Computed values

We ran PBEsol on HSE06 geometries on Ge on Al's site next to N on O's site in α-Al2O3 [R-3c] (charge +1, spin 1/2, about C1 symmetry, nucleus: Al with 5 O at 1.82 to 1.98 Å and 1 N at 2.05 Å, 2.05 Å from the atom with the most spin) (remark: the sign means little, as η is near 1) and found that its quadrupole coupling eQVzz/h of ²⁷Al is -3.92 MHz.
We ran hybrid DFT (HSE06) on C on N's site next to Hf on Al's site in wurtzite AlN [P63mc] (charge -1, spin 1/2, about Cs symmetry, nucleus: Al with 4 N at 1.90 to 1.94 Å, 2.95 Å from the atom with the most spin, mean of 2 alike) and found that its quadrupole coupling eQVzz/h of ²⁷Al is -1.78 MHz, its field-gradient asymmetry η is 0.17, its net spin on the atom (in its Voronoi cell) is 0.150 electrons, its net s spin on the atom (in its PAW sphere) is 0.002 electrons, its net p spin on the atom (in its PAW sphere) is 0.019 electrons and its net d spin on the atom (in its PAW sphere) is 0.017 electrons.